Computed values

Formula & Symmetry & System & Theory & Remark & Result \\
\hline
AgNi2VS4 & P-42m & - & r²SCAN & - & energy of formation -0.65 eV/atom \\
Zr3ON & R32 & - & r²SCAN & - & computed band gap 0.00 eV \\
Na2AgAsS4 & No. 82 & - & BEEF-vdW & - & volume 23.9 Å³/atom \\
Ba4SrN2S2 & C2/m & - & GGA-PBEsol & - & bulk modulus 39 GPa \\
ZnCd2C3N6 & No. 12 & biaxially strained by +1% in the (010) plane & r²SCAN & without LO-TO splitting & top optical phonon 2038 cm-1 \\
Au2HPS4 & No. 1 & - & r²SCAN & - & computed smallest direct gap 2.482 eV \\
SnTiF6 & No. 225 & - & GLLB-SC & - & hole mass (harmonic mean over directions) 0.744 m_e \\
Y2Ga2AlN5 & No. 166 & - & LDA & - & hole mass (harmonic mean over directions) 0.466 m_e \\
CaSnSeTe & Pmm2 & - & HSE & - & computed smallest direct gap 0.694 eV \\
Ca2SiGeO6 & No. 225 & - & AFQMC & - & cohesive energy 5.689 eV/atom \\
YNiHgGe2 & No. 119 & biaxially strained by +1.5% in the (001) plane & r²SCAN & without LO-TO splitting & top optical phonon 272 cm-1 \\
Cd3SnSe4 & I-42m & on the lattice of Cd3ZnSe4 & GGA-PBEsol & without LO-TO splitting & top optical phonon 227 cm-1 \\